DFT results

According to PBE, cubic Ti4C3N (space group Pm-3m) (-1.5% strain applied along the [001] axis) has a density of states within about 0.2 eV of the Fermi level of 0.218 states/eV per atom.
At the PBE level, FeB-type TiSi (space group Pnma) (+2% uniaxial strain along [010], other dimensions held) shows a density of states within about 0.2 eV of the Fermi level of 0.281 states/eV per atom.
At the PBEsol level, fcc titanium (+1.6% strain applied along the [110] axis) shows a density of states within about 0.2 eV of the Fermi level of 1.671 states/eV per atom, a mean Fermi velocity of 3.513 10⁵ m/s, an energy relative to the unstrained cell of 1.124 meV/atom and a uniaxial stress, positive in tension of 1.734 GPa.
According to AM05, YRe2SiC (space group Cmcm) (+1.5% uniaxial strain along [001]) has a density of states within about 0.2 eV of the Fermi level of 0.475 states/eV per atom.